HSE06 hybrid DFT gives a N–In defect pair (N_O–In_Hf) in monoclinic HfO2 (P2_1/c) (charge -1, spin 1/2, on the O site with 3 Hf at a mean 2.08 Å, about C1 symmetry, nucleus: Hf with 6 O at 2.04 to 2.25 Å and 1 N at 2.16 Å, 2.16 Å from the atom with the most spin) (remark: this charge is never the stable one; the isotropic part lacks core polarization) an isotropic ¹⁷⁷Hf hyperfine coupling a of -23.2 MHz and an axial ¹⁷⁷Hf hyperfine coupling b (A∥ = a + 2b) of -0.63 MHz.